Calculated properties

Calculations on a freestanding sheet of H$_3$OF with WC (remark: doubtful) yield a calculated smallest direct gap of 8.136 eV. Calculations on realgar (AsS) (P21/c) (+5.4% shear strain between [010] and [001]) with r²SCAN+D4 yield a calculated smallest direct gap of 2.012 eV. With GW (G₀W₀@PBE), we obtain for Y$_2$GeSiO$_7$ (Cm) a calculated smallest direct gap of 6.523 eV. Calculations on AuAgO$_8$Br$_2$ (R3m) (under 3 GPa pressure) with PBE+D3 yield a calculated smallest direct gap of 0.844 eV. With PBE0@PBE, we obtain for ordered In$_{0.5}$Al$_{0.5}$P$_{0.5}$As$_{0.5}$ (R3m) a calculated smallest direct gap of 2.148 eV. Calculations on rhombohedral KNbO3 (R3m) (-2.4% uniaxial strain along [11-20], other dimensions held) with GW (G₀W₀@PBE) yield a calculated smallest direct gap of 4.384 eV. With HSEsol, we obtain for a freestanding sheet of ordered AlSe$_{0.5}$S$_{0.5}$ a calculated smallest direct gap of 2.820 eV. With PBEsol, we obtain for β-lithium gallate (-1.5% [010] uniaxial strain, lateral dimensions fixed) a calculated smallest direct gap of 3.306 eV. As measured, unstrained LiGaO2 (Pna21) has a band gap of 5.2 eV.